When a P atom occupying a S lattice site (P_S) (site 2 of 4) in Bi5SbS4Te5 in P3m1, trigonal (P doping level: 8.33%) is calculated with r2SCAN+D3(BJ), the calculated widest gap near the Fermi level is 0.727 eV and the calculated gap between filled and empty levels is 0.000 eV.
We ran r2SCAN on B substituting for Cu (site 1 of 2) in kesterite Cu2ZnGeS4 in I-4 (1 in 8) and found that its lattice constant c is 10.58 Å, its mean distance from the doped site to its 4 nearest neighbours is 1.969 Å and its change in volume per atom is -1.391 %.
We ran AM05 on Au3SbBi2 in Cmcm, orthorhombic and found that its density of states within about 0.4 eV of the Fermi level is 0.420 states/eV per atom.
When a (101) film of W2Cr (about 12 Å thick ({310} on the underlying cubic axes)) is calculated with HSE06, the density of states within about 0.2 eV of the Fermi level is 0.471 states/eV per atom.
We ran r2SCAN on a neutral Ti vacancy defect (Va_Ti) in Sn2V5Ti in P-4m2, tetragonal (32-site supercell) and found that its density of states within about 0.4 eV of the Fermi level is 1.213 states/eV per atom.
We ran r2SCAN on a Ti atom occupying a Rh lattice site (Ti_Rh) in BiRhMg2O6 in R3, rhombohedral (substituted fraction x = 1/4) and found that its substitution energy is -7.02 eV.
When the In3Sc2(110) surface in P4/m, tetragonal (slab thickness = 10.0 Å) is calculated with HSE06, the density of states within about 0.2 eV of the Fermi level is 0.529 states/eV per atom.
When Lu substituting for Nb in L12 NbRu3 in Pm-3m (1 in 8) is calculated with PBEsol (remark: doubtful), the substitution energy is 1.00 eV.
When a neutral Ag vacancy (next to 5 Ag and 7 Pt) in Pt2Ag in P3 (36-atom cell) is calculated with PBEsol, the density of states within about 0.4 eV of the Fermi level is 0.886 states/eV per atom.
We ran PBEsol on the InAuSc(11-20) surface in P-6m2, hexagonal (slab thickness = 9.3 Å) and found that its surface energy is 1.31 J/m².
We ran r2SCAN on a P atom occupying a S lattice site (P_S) (site 1 of 4) in Zr2Hf3S8Te2 in P-3m1, trigonal (substituted fraction x = 1/32) (remark: doubtful: it includes the strain energy of another functional's geometry) and found that its substitution energy is 1.87 eV.
We ran revTPSS on a 2D slab of Pd2Se3 in Cmcm, orthorhombic (thickness 1 layer) and found that its calculated band gap is 0.48 eV.
We ran PBEsol on a (100) film of MgHf2Ni2 (about 7 Å thick (on the ordered crystal's own axes), with Zr for the outermost Hf) and found that its density of states within about 0.2 eV of the Fermi level is 0.897 states/eV per atom.
When a Sc atom occupying a Zr lattice site (Sc_Zr) in ZrHf2C3 in P-1, triclinic (substituted fraction x = 1/4) is calculated with r2SCAN, the density of states within about 0.4 eV of the Fermi level is 0.169 states/eV per atom.
We ran RS-DDH on a neutral Mo-on-Se antisite defect (Mo_Se) (next to 2 Mo and 1 W) in MoWS2Se2 in Pmm2, orthorhombic (24-site supercell) and found that its net spin moment of the cell is 2 μB and its largest spin moment on one atom is 1.830 μB.
When an As atom occupying a Se lattice site (As_Se) (site 2 of 2) in ordered ZnS0.625Se0.375 in Pmm2, orthorhombic (substituted fraction x = 1/6) is calculated with r2SCAN+D3(BJ), the substitution energy is 2.18 eV.